First-principles data

With OFR2, we obtain for a neutral Nb vacancy defect (VNb) (site 1 of 5) in TaNb14Sb [#123] (32-atom supercell, elemental reference states) (remark: doubtful: it includes the strain energy of another functional's geometry) a formation energy of 2.95 eV.
With GGA-PBEsol, we obtain for neutral interstitial Li (Li_i) in CaScCuSe3 [#11] (24-atom supercell, elemental reference states) a formation energy of -0.58 eV.
Calculations on a neutral Ti vacancy defect (VTi) (site 2 of 3) in Ti10Si7 [#162] (Si-rich limit, 34-atom supercell) with MACE-MPA-0 (machine-learned potential) yield a formation energy of 1.72 eV.
With HSE, we obtain for a neutral Bi vacancy defect (VBi) (site 3 of 3) in Sr4Sn2Bi5 [#2] (33-atom supercell, elemental reference states) (remark: doubtful: it includes the strain energy of another functional's geometry) a formation energy of 0.43 eV.
With PET-OMAD-S (machine-learned potential), we obtain for the neutral Ca self-interstitial (Ca_i) in Ca2Ni2GaC [#71] (24-atom supercell, elemental reference states) a formation energy of 1.87 eV.
Calculations on a neutral Nb vacancy defect (VNb) (3-fold site) in Nb5B2As [#69] (32-atom supercell, elemental reference states) with DFT-LDA (remark: doubtful: it includes the strain energy of another functional's geometry) yield a formation energy of 4.22 eV.
Calculations on a neutral Hf vacancy defect (VHf) in a sheet of HfZrS2Te2 (36-atom supercell, elemental reference states) with PET-OMat-S (machine-learned potential) yield a formation energy of 5.34 eV.
With OFR2, we obtain for a neutral Al-on-W antisite in Nb2WAlC2 [P63mc] (48-atom cell, from the pure elements) (remark: doubtful: it includes the strain energy of another functional's geometry) a formation energy of 0.56 eV.
With MACE-MPA-0 (machine-learned potential), we obtain for a neutral S vacancy defect (VS) (site 1 of 2) in La6As2SeS3 [#12] (36-atom supercell, elemental reference states) a formation energy of 4.80 eV.
Calculations on a neutral Mo vacancy in WMoGe2Si2 [P4/mmm] (24-atom cell, from the pure elements) with r2SCAN+SOC yield a formation energy of 3.02 eV.
With SevenNet-l3i5 (machine-learned potential), we obtain for a neutral K vacancy defect (VK) in KAgO2 [#47] (32-atom supercell, elemental reference states) a formation energy of 2.72 eV.
Calculations on neutral antisite As on the Se sublattice (AsSe) (site 1 of 2) in Y4AuAsSe2 [#10] (32-atom supercell, elemental reference states) with GGA-PBEsol yield a formation energy of 0.76 eV.